Calculated properties

According to HSE06, As on B's site next to Si on B's site in cubic BAs (space group F-43m) (in its lowest form at each charge) (remark: the pair may not be bound; it may have changed its form; not checked against measurements) has a change in formation energy at -2% biaxial strain in the (001) plane in the most favourable orientation (charge +1, Fermi level at the valence band top) of 868 meV, a change in formation energy at +2% biaxial strain in the (001) plane in the most favourable orientation (charge +1, Fermi level at the valence band top) of -765 meV and a change in formation energy at +1% strain under uniaxial stress along [110] in the most favourable orientation (charge +1, Fermi level at the valence band top) of -244 meV.